Simulation summary

According to r2SCAN+rVV10, Pt10CuNi (P2/m) has an average DOS within approximately ±0.4 eV of the Fermi level of 0.907 states/eV per atom, an electron spin polarization in an energy window around EF of -4.94 % and a highest spin magnetic moment among all atomic sites of 1.222 Bohr magnetons.